DFT results

Formula, Space group, System, Functional, Remark, Result
Mg1 O2 Zn1, Pmc21, "boron interstitial (B_i), an ordered alloy", r²SCAN, -, "distance from the B atom to its nearest neighbour, O (charge +3) 1.39 Å; distance from the B atom to its nearest neighbour, O (charge +1) 1.36 Å"
clean (0001) surface of cobalt, -, "surface Co atom (bonded to H and 9 Co, and to C of the adsorbate; 0.1 Å above the adsorbate-free surface's top heavy atom) beside intact adsorbed AlMe2Cl, coverage 1.19 per nm²", PBEsol ΔSCF on r²SCAN+rVV10 geometries, "its lab check passed, but had no case like this; partly dissociated, with a bond stretched by over 18%; at best metastable, as a reacted form is lower; about the mean of a spin-split line", core-level Co 2p3/2 binding-energy shift (relative to the substrate's own line) -0.15 eV
reaction Ti(N(CH3)2)3Cp(g) + 2 SiH3CH3(g) → TiSi2(s) + CpH(g) + HN(CH3)2(g) + 2 CH3NCH2(g) + 2 H2(g) + 2 CH4(g), -, -, RPBE//rev-vdW-DF2, "this method missed its lab check, putting depositions too far uphill", electronic reaction energy 1.29 eV; reaction free energy with each gas at 1 bar (200 °C) -2.07 eV; reaction free energy with each gas at 1 bar (300 °C) -2.73 eV; reaction free energy with each gas at 1 bar (400 °C) -3.38 eV
As on Ga's site near the interface of HfO2 on GaAs(110), -, "1.1 Å into the GaAs from interface 2, the lower (110) face of GaAs against HfO2, at a site bonded to 3 As + 1 O", r²SCAN, one site in one model; a metastable level in HSE06; includes a wider rearrangement of the stack; the defect moves or rebonds away from this site; not converged with the cell's size; the same calculation in HSE06 missed its lab check, transition level above valence band of GaAs (-1/-2) 0.40 eV